First-principles data

Cs2ZnGeS4 [Fddd] / DFT-HSE06 / calculated band gap: 3.97 eV
SrGdAgSe2S [Cmcm] / DFT-HSE06 / calculated band gap: 2.26 eV